First-principles data

r2SCAN molecular dynamics run on ruthenium (0001) (clean starting surface, added bromine coverage 1.3 nm⁻²), recoil ejection of Br from the surface, one trajectory with 3.94 eV imparted along the outward normal to the topmost atom, Br, held to the surface by 3 Br-Ru bonds, 0.76 nm² surface cell at 0 K finished: kinetic energy of the Br along the normal (at 17.17 fs) = 3.33 eV, kinetic energy of the Br along the normal (at 37.62 fs) = 2.33 eV, kinetic energy of the Br along the normal (at 62.57 fs) = 1.50 eV, kinetic energy of the Br along the normal (at 88.28 fs) = 1.00 eV, kinetic energy of the Br along the normal (at 124.07 fs) = 0.69 eV
r2SCAN meta-GGA run on cubic RuTi [Pm-3m], vacancy-mediated migration of Nb, Ru-site substitutional–vacancy pair, vacancy also on the Ru site (remark: a structure wasn't relaxed in its final electronic state) finished: Bader charge of Nb (at the transition state) = -0.33 e, magnetic moment of Nb (at the transition state) = 0 μB, relaxation volume (at the transition state) = 6.2 Å³, shortest Nb-Ti distance (at the transition state) = 2.66 Å, shortest Nb-Ru distance (at the transition state) = 3.04 Å
r2SCAN+rVV10 run on amorphous SiO2 of low density, reaction Si-O + NH3 → Si-NH2 + H-O of one molecule with one Si-O bond, at one 1.63 Å bond picked for a low transition state, with the attacked Si bonded to 4 O, and the leaving O to 2 Si at an angle of 125° to the bond (remark: barely checked against measurements; the glass is a bond-switching model; probably about 0.2 eV too low, to judge by coupled cluster on molecules) finished: transition-state energy (relative to the free gas and the empty glass) = 0.63 eV, activation barrier (from the molecule's lowest state beside the bond) = 1.48 eV
ωB97X-D3(BJ) run on product complex of the gas-phase ligand exchange Co(acac)2 + Si2H6 → CoH(acac) + CH3C(O)CHC(CH3)OSiH2SiH3, quartet; acac: acetylacetonate finished: entropy at 298 K and 1 bar relative to the separated reactants = -154.6 J/(mol K), total Hirshfeld charge on the first reactant's atoms = 0.11 e, net spin population on the first reactant's atoms = 2.93
r2SCAN with HSE06 band edges run on α-silicon nitride, Si-site Gd (Gd_Si), at the 6c position, 4 × N at ⟨d⟩ = 1.74 Å, under the growth limit most favourable to the dopant (Δμ_Gd = -3.14 eV, Δμ_Si = -1.6 eV, zero = pure element) (remark: not converged with the cell's size; the guest's 4f shell is frozen; not checked against measurements) finished: formation energy with Fermi level at valence band top (charge -2) = 13.16 eV
r2SCAN meta-GGA run on TaAs [I41md], free-standing 2.34 nm thick (001) film, 16 atomic layers, unlike faces with the top one Ta-terminated (remark: this method missed its lab check on elements' work functions; the relaxation wasn't fully converged; magnetic here, unlike the bulk, perhaps spuriously) finished: work function (mean of the top and bottom faces) = 4.68 eV
B3LYP-D4/C-PCM run on aqueous oxidation of a corner Si(OH)-Si linkage in an H-terminated 10-atom Si cluster that represents the (111) surface, by H2O2 in the presence of HF, 3 additional explicit water molecules, 1 M preassociated etchant, stepwise oxidation (remark: this method missed its lab check) finished: Gibbs energy rise at 25 °C (between the two points that set ωB97M-V's barrier) = 95.4 kJ/mol
r2SCAN+rVV10 run on OH/H-terminated Si(100)-(2×1) (one of each per dimer, all OH on the same side of the dimer row), gain peak (mostly the N-C stretch of CH3 bonded to N) in the infrared difference spectrum (after less before, reacting groups only, field normal to the surface, 20 cm-1 line width) of the step O-H* + Hf(NEtMe)4 → O-Hf(NEtMe)3* + HNEtMe, A_cell = 1.2 nm² (remark: not checked against measurements; the product may have lower forms) finished: infrared intensity gained (per cell, as that of one line of the same height) = 23 km/mol
r2SCAN meta-GGA run on hexagonal Hf (hafnium) [P63/mmc], under (0001)[1-100] shear, all other stress components relaxed finished: strain normal to the plane (at 1.4% shear strain) = 0.0 %, strain normal to the plane (at 3.5% shear strain) = 0.1 %, strain normal to the plane (at 7% shear strain) = 0.2 %, strain normal to the plane (at 10.5% shear strain) = 0.5 %, strain normal to the plane (at 12.2% shear strain) = 0.7 %, strain normal to the plane (at 14% shear strain) = 0.9 %
r2SCAN ΔSCF run on In-Ga-Zn oxide (amorphous, 2:1:3 metal atomic ratio), Zn atom (neighbours O at 1.91, 1.93, 1.99 and 2.01 Å; nearest metal Zn at 2.95 Å; 3.49 Å from the defect) at an O vacancy (charge +2; the missing O was bonded to 2 In and 2 Zn; nearest metals Zn at 1.8 Å, In at 2.6 Å, Zn at 2.6 Å, In at 2.7 Å and In at 3.4 Å) (remark: not checked against measurements; a learned potential made the glass; includes a lasting rearrangement of the glass; without the cell's charged background, about 0.2 eV higher per unit of positive charge) finished: core-level Zn 2p binding-energy shift (relative to its element's mean in the defect-free film) = -0.53 eV
LC-ωPBE-D3(BJ)/SMD//B3LYP-D4 with no outer waters run on aqueous conversion of [Au(SO4)(OH)(H2O)2] (square planar, singlet, ligand bound by 1 sulfuryl O) to [Au(HSO4)(OH)2(H2O)] (square planar, singlet, ligand bound by 1 sulfuryl O, protonated at sulfuryl O), balanced by liquid water; ligand, in any protonation state: sulfate (remark: not checked against measurements) finished: standard Gibbs energy change at 25 °C = -3.7 kJ/mol
G0W0@ωB97X-D3(BJ)//ωB97X-D3(BJ) run on gaseous GeI4, name: germanium tetraiodide (remark: not checked against measurements) finished: binding energy of occupied level 6 (counted from the highest, with levels of like energy grouped) = 21.4 eV, binding energy of occupied level 7 (counted from the highest, with levels of like energy grouped) = 22.8 eV
ωB97M-V//ωB97X-D3(BJ) run on initial complex formed between RhCl(CO) and HBr in the gas phase before the oxidative-addition step that yields RhHBrCl(CO), spin multiplicity 3 (remark: not checked against measurements) finished: enthalpy at 298 K relative to the separated reactants = -45.0 kJ/mol
rev-vdW-DF2 run on a 2-atom Fe cluster on monolayer WS2, unreacted with the surface (remark: the same calculation in r2SCAN+rVV10 missed its lab check; rests on an intact structure that is metastable against reacting with the surface) finished: energy of the heaped or upright form less the flat-lying form = 0.30 eV
harmonic transition-state theory on r2SCAN+rVV10//rev-vdW-DF2 run on Si3H8* → SiH3SiH2SiH2* + H* on O-precovered, Si-terminated Mo3Si(110) (17.0 O/nm²), lateral cell area: 1.35 nm² (remark: the same calculation in rev-vdW-DF2 missed its lab check on clean surfaces' barriers; the surface itself rearranges; the layer rearranges into a lower form than its reference; an adsorbed state may be short-lived; it may split as it lands; the layer has a lower arrangement that the search missed; counts from the reactant's rearranged layer; the top may be too high, as its layer is in a higher form than the reactant's; the search may have missed a lower arrangement of the layer; may include a further rebuilding of the surface; a lower path, on which other bonds change too, may exist) finished: log10 of the forward rate constant in s⁻¹ (200 °C) = 0.4, log10 of the forward rate constant in s⁻¹ (300 °C) = 2.5, log10 of the forward rate constant in s⁻¹ (400 °C) = 4.0
PBEsol on HSE06 geometries run on alpha-Al2O3 [R-3c], Co on Al's site, charge -1, spin 3/2, about C3 symmetry, nucleus: Co with 6 O at 1.97 to 2.14 Å, part of the defect and with the most spin finished: net spin on the atom (in its Voronoi cell) = 2.557 electrons